Relaxed structures from a DFT study of Cl on O's site next to Zn on Al's site in Al2O3 (R-3c)

They can include metastable forms and reference structures, such as a clean host or a free molecule. Learned potentials proposed many of the starting structures, and made any amorphous part.

A periodic cell (Al75ClO113Zn, charge +1, net moment 1 μB), relaxed in HSE06:
190
Lattice="4.7529 10.9763 -4.3267 7.1293 -9.6043 -4.3267 -11.8822 -1.372 -4.3267" pbc="T T T"
O -0.733 -1.494 -11.877
O 1.651 0.112 -11.9
O -0.911 1.372 -11.903
Al 0 -0.007 -11.057
Al 0.005 -2.746 -10.558
Al -2.371 1.377 -10.578
Al 2.383 1.366 -10.584
O 5.497 1.248 -9.767
O -1.646 2.867 -9.751
O 0.922 4.118 -9.757
O -1.662 5.39 -9.751
O -1.649 -5.376 -9.73
O -3.832 -4.112 -9.728
O 0.918 -4.117 -9.719
O -1.645 -2.857 -9.725
O 3.097 -2.856 -9.736
O -4.013 -1.263 -9.739
O 0.728 -1.257 -9.732
O 5.487 -1.264 -9.748
O -1.45 0.006 -9.73
O 3.304 0 -9.745
O -4.011 1.259 -9.735
O 0.732 1.257 -9.749
O 3.11 2.853 -9.742
O -3.829 4.112 -9.737
Al 0.006 2.741 -8.962
Al -4.764 -5.476 -8.89
Al 0 -5.487 -8.888
Al -2.37 -1.372 -8.892
Al 2.378 -1.375 -8.9
Al 7.135 -1.369 -8.889
Al -4.731 2.738 -8.881
Al 4.772 2.715 -8.949
Al -2.381 6.87 -8.9
Al -4.751 -8.22 -8.405
Al -2.376 -4.117 -8.408
Al 2.364 -4.109 -8.403
Al -4.745 -0.01 -8.409
Al -0.008 0.009 -8.418
Al 4.782 -0.034 -8.446
Al 9.51 -0.008 -8.395
Al -2.397 4.141 -8.442
Al 2.364 4.122 -8.436
Al -4.771 8.218 -8.395
O -0.92 -9.604 -7.58
O -3.1 -8.346 -7.575
O -0.728 -6.755 -7.578
O -5.484 -6.744 -7.569
O -3.297 -5.483 -7.569
O 1.452 -5.491 -7.565
O -5.486 -4.228 -7.577
O -0.728 -4.233 -7.564
O 4.013 -4.223 -7.567
O -3.094 -2.634 -7.569
O 1.643 -2.625 -7.561
O 6.395 -2.627 -7.573
O -5.639 -1.397 -7.584
O -0.916 -1.362 -7.56
O 3.835 -1.384 -7.604
O 8.581 -1.366 -7.562
O -3.097 -0.114 -7.569
O 1.651 -0.103 -7.597
O 6.412 -0.115 -7.579
O -5.446 1.493 -7.567
O -0.749 1.529 -7.594
O 4.11 1.488 -7.642
O 8.793 1.484 -7.569
O 1.456 2.748 -7.607
O 6.251 2.738 -7.592
O -3.284 2.759 -7.574
O -5.477 4.002 -7.563
O 8.786 4.005 -7.577
O -0.738 4.095 -7.632
O -7.854 5.588 -7.554
O -3.112 5.609 -7.576
O 1.643 5.599 -7.579
O -0.937 6.887 -7.582
O -3.115 8.127 -7.582
O 4.009 3.987 -7.536
O -5.677 6.847 -7.548
Al 2.516 1.34 -6.872
Al -2.369 9.603 -6.75
Al -7.129 -6.855 -6.745
Al -2.377 -6.858 -6.745
Al 2.378 -6.86 -6.733
Al -4.746 -2.753 -6.741
Al -0.003 -2.748 -6.724
Al 4.747 -2.736 -6.732
Al 9.505 -2.727 -6.721
Al 7.169 1.348 -6.733
Al -7.083 1.401 -6.717
Al -2.39 1.368 -6.732
Al -4.755 5.486 -6.72
Al 4.759 5.489 -6.697
Al 0.002 5.574 -6.738
Al -0.148 2.953 -6.394
Al 2.384 -9.601 -6.261
Al -4.762 -5.483 -6.259
Al -0.002 -5.495 -6.252
Al -7.093 -1.369 -6.261
Al -2.387 -1.389 -6.254
Al 4.912 2.754 -6.303
Al -2.394 6.866 -6.255
Al 4.743 -5.477 -6.246
Al 2.38 -1.363 -6.244
Al 7.127 -1.377 -6.243
Al -9.528 2.765 -6.22
Al -4.738 2.754 -6.244
Al 7.125 6.835 -6.246
Al 2.38 6.854 -6.243
O 3.172 2.808 -5.638
O 3.176 0.132 -5.534
O 3.109 -8.119 -5.412
O 0.914 -6.866 -5.402
O 5.669 -6.859 -5.407
O -1.647 -5.611 -5.4
O 3.1 -5.602 -5.407
O 7.84 -5.589 -5.38
O -8.785 -4.016 -5.406
O -4.033 -4.009 -5.413
O 0.728 -4.029 -5.398
O 5.472 -3.999 -5.41
O -1.46 -2.765 -5.405
O -6.211 -2.744 -5.418
O 3.29 -2.739 -5.406
O -8.785 -1.471 -5.442
O -4.025 -1.491 -5.407
O 0.713 -1.521 -5.384
O 5.48 -1.483 -5.413
O -6.384 0.118 -5.39
O -1.675 0.085 -5.381
O -8.589 1.363 -5.43
O -3.826 1.374 -5.404
O 5.702 1.377 -5.426
O -6.398 2.638 -5.411
O -1.68 2.664 -5.43
O -4.033 4.235 -5.402
O 5.512 4.229 -5.408
O 0.714 4.271 -5.435
O -1.465 5.5 -5.414
O 3.297 5.488 -5.393
O 5.478 6.734 -5.393
O 0.723 6.765 -5.414
O 3.087 8.322 -5.377
O 0.915 9.605 -5.404
Cl 0.887 1.412 -5.329
Al 4.752 -8.234 -4.563
Al -2.396 -4.124 -4.567
Al 2.384 -4.121 -4.564
Al -9.497 -0.003 -4.551
Al -4.746 -0.005 -4.566
Al 4.733 0.017 -4.6
Al -2.397 4.135 -4.557
Al 2.338 4.177 -4.52
Al 4.739 8.204 -4.534
Al -0.163 -0.242 -4.401
Al 2.392 -6.857 -4.095
Al -0.001 -2.841 -4.074
Al -4.758 -2.736 -4.101
Al 4.747 -2.73 -4.092
Al -7.118 1.367 -4.087
Al -2.393 1.376 -4.076
Al -0.022 5.504 -4.084
Al 4.761 5.48 -4.069
Zn 2.381 1.297 -3.444
O 3.828 -4.116 -3.251
O -5.477 -1.261 -3.255
O 4.002 -1.245 -3.259
O 3.826 4.101 -3.263
O 1.644 -5.4 -3.238
O -0.932 -4.159 -3.232
O -3.123 -2.877 -3.24
O 1.638 -2.907 -3.227
O -0.804 -1.394 -3.192
O 1.308 -0.206 -3.157
O -3.302 -0.008 -3.236
O -0.767 1.211 -3.201
O -5.475 1.267 -3.243
O 4.212 1.278 -3.244
O -3.108 2.861 -3.244
O 1.586 3.002 -3.207
O -0.94 4.122 -3.249
O 1.637 5.426 -3.247
Al -2.427 -1.405 -2.373
Al 2.375 -1.443 -2.372
Al -0.046 2.753 -2.385
Al -0.013 -0.043 -1.826
O -1.659 -0.131 -1.055
O 0.74 1.482 -1.092
O 0.909 -1.411 -1.012

A periodic cell (Al75ClO113Zn), relaxed in HSE06:
190
Lattice="4.7529 10.9763 -4.3267 7.1293 -9.6043 -4.3267 -11.8822 -1.372 -4.3267" pbc="T T T"
O -0.734 -1.491 -11.874
O 1.649 0.113 -11.897
O -0.916 1.372 -11.899
Al 0.001 -0.003 -11.052
Al 0.002 -2.743 -10.559
Al -2.376 1.374 -10.575
Al 2.385 1.372 -10.584
O 5.49 1.259 -9.754
O -1.648 2.87 -9.754
O 0.921 4.124 -9.761
O -1.666 5.392 -9.754
O -1.649 -5.377 -9.734
O -3.831 -4.112 -9.73
O 0.916 -4.115 -9.722
O -1.645 -2.855 -9.725
O 3.094 -2.853 -9.733
O -4.012 -1.261 -9.738
O 0.728 -1.255 -9.725
O 5.484 -1.261 -9.744
O -1.45 0.007 -9.729
O 3.303 0.002 -9.745
O -4.013 1.262 -9.729
O 0.732 1.259 -9.75
O 3.108 2.856 -9.746
O -3.835 4.113 -9.738
Al 0.012 2.747 -8.964
Al -4.758 -5.481 -8.895
Al -0.003 -5.489 -8.892
Al -2.369 -1.369 -8.892
Al 2.38 -1.363 -8.889
Al 7.129 -1.374 -8.884
Al -4.746 2.738 -8.885
Al 4.768 2.746 -8.912
Al -2.385 6.87 -8.899
Al -4.749 -8.223 -8.41
Al -2.374 -4.118 -8.415
Al 2.364 -4.106 -8.406
Al -4.752 -0.011 -8.411
Al 0.004 0.018 -8.408
Al 4.774 -0.018 -8.436
Al 9.505 -0.006 -8.387
Al -2.405 4.141 -8.446
Al 2.386 4.118 -8.422
Al -4.769 8.225 -8.398
O -0.92 -9.604 -7.577
O -3.1 -8.344 -7.575
O -0.727 -6.752 -7.578
O -5.485 -6.746 -7.572
O -3.298 -5.483 -7.574
O 1.454 -5.486 -7.57
O -5.484 -4.232 -7.577
O -0.727 -4.23 -7.569
O 4.015 -4.224 -7.571
O -3.091 -2.636 -7.567
O 1.641 -2.623 -7.559
O 6.402 -2.635 -7.575
O -5.627 -1.407 -7.582
O -0.915 -1.357 -7.557
O 3.839 -1.386 -7.602
O 8.581 -1.369 -7.56
O -3.101 -0.115 -7.567
O 1.663 -0.088 -7.58
O 6.408 -0.116 -7.575
O -5.45 1.491 -7.564
O -0.767 1.535 -7.609
O 4.093 1.487 -7.628
O 8.782 1.485 -7.563
O 6.232 2.748 -7.575
O -3.292 2.761 -7.576
O 1.436 2.761 -7.609
O -5.484 4.004 -7.566
O 4.051 4.011 -7.61
O 8.783 4.005 -7.575
O -0.751 4.106 -7.639
O -7.854 5.591 -7.559
O -3.117 5.611 -7.577
O 1.643 5.601 -7.581
O -0.938 6.887 -7.58
O -3.115 8.127 -7.576
O -5.678 6.852 -7.549
Al 2.533 1.393 -6.777
Al -7.13 -6.856 -6.746
Al -2.378 -6.856 -6.74
Al 2.375 -6.857 -6.729
Al -4.745 -2.757 -6.739
Al -0.006 -2.748 -6.722
Al 4.752 -2.739 -6.735
Al 9.504 -2.742 -6.73
Al -7.092 1.391 -6.716
Al -2.397 1.37 -6.733
Al 7.137 1.369 -6.727
Al -4.76 5.487 -6.723
Al 4.755 5.468 -6.724
Al 0.002 5.575 -6.736
Al -2.373 9.607 -6.74
Al -0.155 2.966 -6.409
Al -4.763 -5.485 -6.261
Al -0.002 -5.498 -6.254
Al -7.097 -1.37 -6.251
Al -2.391 -1.389 -6.253
Al -9.525 2.758 -6.258
Al 4.793 2.764 -6.258
Al -2.396 6.868 -6.251
Al 2.376 -9.598 -6.25
Al 4.749 -5.483 -6.248
Al 2.377 -1.367 -6.243
Al 7.132 -1.373 -6.244
Al -4.745 2.755 -6.248
Al 2.386 6.843 -6.238
Al 7.119 6.841 -6.248
O 3.162 0.082 -5.493
O 3.142 2.688 -5.523
O 3.111 -8.122 -5.407
O 0.931 -6.864 -5.42
O 5.669 -6.862 -5.406
O -1.653 -5.602 -5.416
O 3.108 -5.603 -5.408
O 7.843 -5.591 -5.386
O -8.788 -4.015 -5.405
O -4.035 -4.009 -5.413
O 0.728 -4.033 -5.399
O 5.477 -4.004 -5.412
O -1.464 -2.766 -5.406
O 3.293 -2.75 -5.41
O -6.211 -2.746 -5.411
O -8.784 -1.482 -5.425
O -4.027 -1.492 -5.402
O 0.706 -1.53 -5.377
O 5.485 -1.489 -5.412
O -6.38 0.114 -5.377
O -1.69 0.077 -5.371
O -8.583 1.367 -5.422
O -3.831 1.375 -5.403
Cl 0.802 1.378 -5.368
O 5.698 1.375 -5.42
O -6.394 2.637 -5.406
O -1.689 2.667 -5.437
O -4.034 4.238 -5.405
O 5.499 4.231 -5.407
O 0.706 4.266 -5.443
O -1.466 5.502 -5.416
O 3.298 5.474 -5.406
O 5.474 6.737 -5.4
O 0.724 6.764 -5.415
O 3.084 8.319 -5.374
O 0.911 9.604 -5.398
Al 4.752 -8.235 -4.559
Al -2.397 -4.127 -4.566
Al 2.388 -4.126 -4.565
Al -9.496 0.001 -4.563
Al -4.747 -0.004 -4.557
Al 4.745 0.01 -4.588
Al -2.395 4.138 -4.559
Al 2.381 4.066 -4.593
Al 4.739 8.203 -4.538
Al -0.17 -0.254 -4.386
Al 2.384 -6.864 -4.088
Al 0.002 -2.845 -4.073
Al -4.76 -2.735 -4.097
Al 4.748 -2.734 -4.092
Al -7.12 1.368 -4.086
Al -2.398 1.374 -4.074
Al 0.007 5.487 -4.085
Al 4.745 5.474 -4.082
Zn 2.434 1.309 -3.687
O 3.831 -4.117 -3.252
O -0.938 4.115 -3.251
O 3.834 4.099 -3.25
O 1.65 5.41 -3.254
O 1.653 -5.391 -3.241
O -0.934 -4.156 -3.236
O -3.125 -2.877 -3.238
O 1.642 -2.899 -3.23
O -0.803 -1.402 -3.182
O -5.48 -1.262 -3.245
O 4.011 -1.259 -3.249
O 1.318 -0.174 -3.161
O -3.306 -0.01 -3.23
O -0.78 1.205 -3.192
O 4.226 1.248 -3.206
O -5.474 1.266 -3.24
O -3.11 2.86 -3.245
O 1.584 2.973 -3.209
Al -2.428 -1.408 -2.365
Al 2.374 -1.422 -2.379
Al -0.03 2.742 -2.391
Al -0.004 -0.032 -1.826
O 0.732 1.483 -1.077
O 0.907 -1.407 -1.015
O -1.658 -0.134 -1.05

A periodic cell (Al75ClO113Zn, charge +1, net moment 1 μB), relaxed in DD-r2SCAN (32.2% exact exchange):
190
Lattice="4.7188 10.8976 -4.2966 7.0782 -9.5354 -4.2966 -11.797 -1.3622 -4.2966" pbc="T T T"
O -0.728 -1.481 -11.795
O 1.639 0.112 -11.818
O -0.902 1.364 -11.821
Al 0.001 -0.006 -10.98
Al 0.004 -2.725 -10.487
Al -2.353 1.37 -10.505
Al 2.366 1.36 -10.511
O -1.638 -5.335 -9.662
O -3.806 -4.079 -9.66
O 0.91 -4.086 -9.654
O -1.633 -2.833 -9.658
O 3.075 -2.834 -9.67
O -3.985 -1.251 -9.672
O 5.447 -1.252 -9.681
O 0.723 -1.247 -9.666
O -1.441 0.009 -9.663
O 3.278 0.003 -9.676
O 5.455 1.246 -9.698
O -3.981 1.253 -9.668
O 0.729 1.252 -9.679
O -1.633 2.848 -9.682
O 3.089 2.834 -9.676
O -3.802 4.084 -9.67
O 0.918 4.091 -9.686
O -1.649 5.353 -9.682
Al 0.009 2.725 -8.896
Al 4.737 2.71 -8.884
Al -4.731 -5.433 -8.826
Al 0 -5.446 -8.827
Al -2.354 -1.36 -8.83
Al 2.361 -1.365 -8.839
Al 7.082 -1.356 -8.827
Al -4.697 2.721 -8.82
Al -2.364 6.822 -8.838
Al -4.712 -0.006 -8.353
Al -0.01 0.01 -8.363
Al 4.748 -0.028 -8.389
Al -2.378 4.113 -8.384
Al 2.362 4.094 -8.373
Al -4.717 -8.158 -8.346
Al -2.359 -4.085 -8.35
Al 2.347 -4.078 -8.348
Al 9.442 -0.007 -8.338
Al -4.738 8.16 -8.338
O 3.807 -1.372 -7.553
O 4.078 1.481 -7.584
O -0.73 4.066 -7.578
O -0.913 -9.533 -7.528
O -3.078 -8.283 -7.522
O -5.445 -6.694 -7.515
O -0.724 -6.705 -7.527
O -3.274 -5.441 -7.516
O 1.443 -5.449 -7.516
O -5.448 -4.194 -7.524
O -0.723 -4.2 -7.513
O 3.984 -4.189 -7.516
O -3.073 -2.614 -7.517
O 1.631 -2.606 -7.509
O 6.347 -2.604 -7.521
O -5.6 -1.383 -7.533
O -0.91 -1.35 -7.509
O 8.519 -1.354 -7.509
O -3.076 -0.11 -7.518
O 1.635 -0.106 -7.547
O 6.365 -0.11 -7.527
O -5.408 1.484 -7.516
O -0.74 1.521 -7.541
O 8.731 1.474 -7.516
O -3.259 2.741 -7.522
O 1.458 2.731 -7.544
O 6.213 2.719 -7.544
O -5.438 3.975 -7.513
O 3.998 3.958 -7.498
O 8.725 3.979 -7.525
O -7.8 5.548 -7.505
O -3.09 5.57 -7.524
O 1.633 5.558 -7.526
O -5.636 6.799 -7.498
O -0.93 6.839 -7.53
O -3.094 8.072 -7.53
Al 2.494 1.317 -6.828
Al -7.078 -6.802 -6.697
Al -2.36 -6.806 -6.695
Al 2.36 -6.808 -6.688
Al -4.714 -2.731 -6.694
Al -0.004 -2.727 -6.678
Al 4.711 -2.714 -6.685
Al 9.436 -2.702 -6.672
Al 7.118 1.341 -6.687
Al -7.033 1.394 -6.672
Al -2.372 1.36 -6.684
Al -4.721 5.448 -6.674
Al 4.724 5.443 -6.663
Al 0.003 5.535 -6.692
Al -2.353 9.537 -6.702
Al 4.879 2.742 -6.275
Al -0.144 2.933 -6.346
Al 2.365 -9.529 -6.217
Al -0.001 -5.454 -6.211
Al -4.727 -5.443 -6.214
Al 4.709 -5.435 -6.204
Al -7.043 -1.356 -6.221
Al -2.371 -1.377 -6.212
Al 2.361 -1.356 -6.201
Al 7.074 -1.364 -6.201
Al -9.461 2.748 -6.17
Al -4.704 2.736 -6.203
Al -2.377 6.819 -6.213
Al 2.364 6.805 -6.202
Al 7.072 6.787 -6.205
O 3.148 2.779 -5.565
O 3.151 0.13 -5.498
O 3.09 -8.059 -5.377
O 0.914 -6.813 -5.374
O 5.628 -6.807 -5.369
O -1.634 -5.567 -5.367
O 3.08 -5.558 -5.371
O -8.722 -3.986 -5.369
O -4.005 -3.978 -5.376
O 0.723 -4 -5.362
O 5.434 -3.968 -5.373
O -6.169 -2.722 -5.381
O -1.452 -2.744 -5.369
O 3.265 -2.718 -5.369
O -8.724 -1.455 -5.409
O -3.997 -1.477 -5.371
O 5.44 -1.468 -5.376
O -6.34 0.118 -5.355
O -8.53 1.353 -5.393
O -3.8 1.366 -5.368
O 5.658 1.373 -5.392
O -6.352 2.621 -5.375
O -1.667 2.647 -5.392
O -4.004 4.206 -5.366
O 0.71 4.242 -5.394
O 5.472 4.198 -5.373
O 3.269 5.442 -5.36
O -1.455 5.462 -5.377
O 0.717 6.719 -5.377
O 5.436 6.686 -5.36
O 0.906 9.538 -5.367
O 7.782 -5.545 -5.34
O 0.707 -1.51 -5.347
O -1.663 0.085 -5.344
Cl 0.88 1.401 -5.286
O 3.064 8.261 -5.341
Al 4.697 0.022 -4.571
Al 4.719 -8.174 -4.531
Al -2.379 -4.094 -4.536
Al 2.367 -4.091 -4.532
Al -9.429 -0.002 -4.515
Al -4.713 -0.002 -4.534
Al -2.381 4.107 -4.525
Al 2.313 4.161 -4.47
Al 4.704 8.145 -4.504
Al -0.163 -0.24 -4.37
Al 2.379 -6.805 -4.071
Al -4.725 -2.714 -4.074
Al 4.712 -2.706 -4.064
Al -7.067 1.359 -4.061
Al -0.027 5.47 -4.057
Al -0.002 -2.82 -4.047
Al -2.377 1.368 -4.048
Al 4.726 5.442 -4.048
Zn 2.356 1.289 -3.394
O 1.636 -5.36 -3.218
O -0.926 -4.129 -3.212
O 3.802 -4.083 -3.228
O -3.102 -2.855 -3.218
O 1.625 -2.885 -3.206
O -0.802 -1.384 -3.171
O -5.44 -1.25 -3.233
O 3.971 -1.232 -3.238
O -3.279 -0.007 -3.215
O -0.764 1.204 -3.176
O -5.436 1.259 -3.224
O 4.177 1.276 -3.228
O -3.086 2.842 -3.223
O 1.572 2.985 -3.179
O -0.933 4.096 -3.226
O 3.797 4.077 -3.238
O 1.62 5.394 -3.221
O 1.296 -0.208 -3.135
Al -2.412 -1.395 -2.356
Al 2.356 -1.434 -2.357
Al -0.049 2.736 -2.366
Al -0.015 -0.043 -1.815
O 0.737 1.472 -1.087
O 0.901 -1.4 -1.006
O -1.647 -0.129 -1.047

A periodic cell (Al75ClO113Zn), relaxed in DD-r2SCAN (32.2% exact exchange):
190
Lattice="4.7188 10.8976 -4.2966 7.0782 -9.5354 -4.2966 -11.797 -1.3622 -4.2966" pbc="T T T"
O -0.728 -1.478 -11.793
O 1.638 0.113 -11.815
O -0.907 1.364 -11.817
Al 0.002 -0.002 -10.975
Al 0.003 -2.722 -10.488
Al -2.357 1.366 -10.504
Al 2.369 1.364 -10.512
O -1.636 -5.338 -9.667
O -3.802 -4.081 -9.663
O 0.91 -4.084 -9.655
O -1.631 -2.833 -9.658
O 3.073 -2.83 -9.667
O -3.981 -1.251 -9.671
O 5.446 -1.251 -9.676
O 0.725 -1.245 -9.659
O -1.439 0.008 -9.662
O 3.28 0.003 -9.678
O -3.982 1.255 -9.663
O 0.728 1.252 -9.683
O 5.452 1.252 -9.686
O 3.088 2.836 -9.679
O -1.635 2.851 -9.688
O -3.807 4.085 -9.672
O 0.915 4.096 -9.694
O -1.652 5.355 -9.687
Al 0.013 2.729 -8.902
Al 4.735 2.728 -8.85
Al -4.722 -5.441 -8.833
Al -0.001 -5.449 -8.831
Al -2.351 -1.358 -8.83
Al 2.364 -1.352 -8.828
Al 7.079 -1.363 -8.823
Al -4.711 2.72 -8.824
Al -2.366 6.822 -8.837
Al -4.713 -8.163 -8.353
Al -2.356 -4.087 -8.358
Al -4.716 -0.009 -8.354
Al 0.005 0.019 -8.352
Al 4.741 -0.016 -8.379
Al -2.387 4.112 -8.389
Al 2.37 4.091 -8.365
Al 2.348 -4.075 -8.35
Al 9.438 -0.005 -8.331
Al -4.733 8.167 -8.342
O -0.761 1.526 -7.558
O 4.065 1.477 -7.574
O 1.428 2.743 -7.557
O 4.022 3.984 -7.557
O -0.744 4.079 -7.587
O -0.911 -9.534 -7.526
O -3.077 -8.282 -7.523
O -5.444 -6.697 -7.521
O -0.72 -6.703 -7.526
O -3.272 -5.442 -7.522
O 1.446 -5.445 -7.518
O -5.443 -4.199 -7.525
O -0.721 -4.198 -7.517
O 3.987 -4.192 -7.519
O -3.068 -2.617 -7.515
O 1.63 -2.604 -7.507
O 6.357 -2.615 -7.524
O -5.584 -1.395 -7.53
O 3.813 -1.374 -7.549
O 8.522 -1.358 -7.509
O -0.906 -1.345 -7.505
O -3.078 -0.112 -7.515
O 1.652 -0.086 -7.529
O 6.363 -0.113 -7.523
O -5.409 1.481 -7.512
O 8.72 1.475 -7.512
O -3.266 2.742 -7.524
O 6.189 2.729 -7.523
O -5.443 3.978 -7.515
O 8.721 3.978 -7.524
O -7.797 5.551 -7.507
O -3.094 5.571 -7.525
O 1.632 5.561 -7.529
O -5.636 6.805 -7.498
O -0.93 6.839 -7.529
O -3.091 8.071 -7.524
Al -7.078 -6.805 -6.7
Al -2.359 -6.806 -6.693
Al 2.359 -6.806 -6.682
Al -4.709 -2.736 -6.691
Al -0.005 -2.727 -6.675
Al 4.719 -2.718 -6.687
Al 9.438 -2.721 -6.683
Al -7.04 1.381 -6.67
Al -2.379 1.361 -6.686
Al 2.515 1.384 -6.731
Al 7.087 1.36 -6.681
Al -4.725 5.449 -6.676
Al 4.722 5.43 -6.677
Al 0.003 5.536 -6.69
Al -2.355 9.539 -6.693
Al -0.153 2.947 -6.366
Al 2.36 -9.528 -6.208
Al -0.001 -5.457 -6.212
Al -4.727 -5.444 -6.22
Al 4.717 -5.442 -6.206
Al -7.045 -1.358 -6.209
Al -2.373 -1.378 -6.211
Al 2.361 -1.356 -6.2
Al 7.082 -1.361 -6.202
Al -9.455 2.738 -6.216
Al -4.71 2.736 -6.206
Al 4.76 2.744 -6.215
Al -2.377 6.82 -6.21
Al 2.37 6.795 -6.196
Al 7.069 6.794 -6.206
O 3.141 0.083 -5.452
O 3.121 2.67 -5.482
O 3.091 -8.063 -5.371
O 0.925 -6.813 -5.383
O 5.63 -6.811 -5.37
O -1.64 -5.559 -5.379
O 3.087 -5.561 -5.371
O -8.723 -3.986 -5.368
O -4.005 -3.979 -5.376
O 0.724 -4.003 -5.362
O 5.44 -3.974 -5.376
O -6.165 -2.724 -5.375
O -1.453 -2.745 -5.369
O 3.27 -2.729 -5.373
O -8.719 -1.469 -5.388
O -3.996 -1.48 -5.365
O 5.448 -1.476 -5.375
O -8.521 1.358 -5.386
O -3.803 1.366 -5.366
O 5.658 1.366 -5.383
O -6.347 2.619 -5.369
O -1.676 2.65 -5.4
O -4.004 4.208 -5.369
O 0.702 4.237 -5.406
O 5.461 4.201 -5.371
O 3.275 5.436 -5.369
O -1.455 5.464 -5.379
O 0.72 6.718 -5.379
O 5.437 6.691 -5.364
O 0.905 9.536 -5.361
O 7.789 -5.549 -5.35
O 0.702 -1.518 -5.34
O -6.332 0.114 -5.34
O -1.677 0.076 -5.334
Cl 0.793 1.368 -5.334
O 3.063 8.26 -5.337
Al 4.715 0.012 -4.555
Al 2.364 4.04 -4.56
Al 4.719 -8.174 -4.528
Al -2.378 -4.096 -4.534
Al 2.372 -4.096 -4.533
Al -9.426 0.002 -4.532
Al -4.711 -0.003 -4.526
Al -2.377 4.11 -4.527
Al 4.707 8.146 -4.507
Al -0.167 -0.251 -4.354
Al 2.368 -6.813 -4.061
Al -4.724 -2.714 -4.07
Al 4.716 -2.713 -4.065
Al -7.068 1.359 -4.06
Al 0.007 5.449 -4.058
Al 4.712 5.436 -4.055
Al 0.003 -2.823 -4.046
Al -2.38 1.366 -4.047
Zn 2.421 1.301 -3.677
O 1.642 -5.352 -3.22
O -0.925 -4.125 -3.214
O 3.806 -4.087 -3.23
O -3.101 -2.854 -3.216
O 1.631 -2.876 -3.208
O -0.796 -1.391 -3.161
O -5.439 -1.252 -3.224
O 3.984 -1.249 -3.227
O -3.28 -0.009 -3.208
O -0.774 1.198 -3.17
O 4.196 1.241 -3.185
O -5.434 1.259 -3.218
O -3.087 2.84 -3.223
O 1.575 2.95 -3.188
O -0.929 4.087 -3.23
O 3.809 4.071 -3.228
O 1.639 5.373 -3.233
O 1.312 -0.17 -3.14
Al 2.358 -1.41 -2.363
Al -0.027 2.724 -2.375
Al -2.409 -1.397 -2.348
Al -0.002 -0.03 -1.816
O 0.729 1.473 -1.07
O 0.901 -1.395 -1.01
O -1.645 -0.131 -1.043
